Computed values

Compound & Space group & Case & Functional & Remark & Calculated band gap [eV] & lab value \\
\hline
ordered Hf0.5Zr0.5O2 & Cmmm & +1% uniaxial strain along [001] & HSE06@PBE & - & 5.56 & - \\
AsF5 & I4/m & at 1.5 GPa & r2SCAN+D3(BJ) & - & 4.36 & - \\
Ge2CO2 & - & sheet, +1.5% biaxial strain in its plane & GLLB-SC & - & 3.59 & - \\
Ti2Sn3S5Se5 & P3m1 & - & DFT (LDA) & doubtful: the gap is so narrow that the bands may be crossed or inverted & 0.03 & - \\
α-Al2O3 & R-3c & - & PBEsol+D3(BJ) & - & 5.77 & band gap = 8.7 eV (α, single crystal) \\
Zr2InC MAX phase & P6_3/mmc & +3% biaxial strain in the (0001) plane, other dimensions held & DFT (LDA) & - & 0.00 & - \\
ordered In0.25Al0.75P & R3m & - & GW (G0W0 from PBE) & - & 1.90 & - \\
6H-SiC & P6_3mc & +3% uniaxial strain along [0001], other dimensions held & DFT-PBE & - & 1.90 & unstrained SiC (6H, P63mc): band gap = 3.0 eV (298 K) \\
InGaAlSb3 & Imm2 & +1% biaxial strain in the (100) plane & DFT-PBE & - & 0.00 & - \\
ZnSiN2 & P3m1 & +2.25% biaxial strain in the (0001) plane & DFT-PBE & - & 0.41 & - \\
CdPO3 & R3 & +2.4% uniaxial strain along [0001], other dimensions held & PBE0@PBE & - & 3.01 & - \\
ZrTaGe2 & Pmm2 & - & DFT-PBE & - & 0.00 & - \\
SnGe3Si2N8 & Pm & - & GLLB-SC & - & 3.82 & - \\
hcp Rh & P6_3/mmc & +1% uniaxial strain along [0001], other dimensions held & DFT-PBE & - & 0.00 & unstrained Rh (phase not stated): band gap = 0 eV (a metal, no gap) \\
Sr2HfZrO6 & P4/mmm & - & DFT-PBE & - & 3.44 & - \\
Ge7C & C2/m & +2.25% biaxial strain in the (001) plane & DFT (LDA) & - & 0.00 & - \\
ScAlN2 & P3m1 & -1.2% uniaxial strain along [11-20] & DFT-PBEsol & - & 3.15 & - \\
ordered Ge0.1Si0.9 & I-4m2 & on the lattice of SnSi9 & DFT-PBEsol & - & 0.49 & - \\
CsLaCl4 & R-3m & - & DFT-PBEsol & - & 4.29 & - \\
SnTe2 & Fd-3m & -1.5% biaxial strain in the (001) plane & DFT-r2SCAN & - & 0.00 & - \\
Cd5ZnS5Se & P3m1 & at 1 GPa & DFT-r2SCAN & - & 1.18 & - \\
BaCaTi2O6 & Pm & - & DFT-HSE06 & - & 3.57 & - \\
MgZnSSe & Pmm2 & -1% uniaxial strain along [001] & r2SCANh & - & 3.16 & - \\
GaBNP & P-6m2 & at 1 GPa & HSE06@PBE & - & 1.27 & - \\